DFT results

In$_{2}$GaP$_{3}$ (indium gallium phosphide) (#156), -0.75% biaxial strain in the (0001) plane
functional: HSE
calculated band gap: 1.44 eV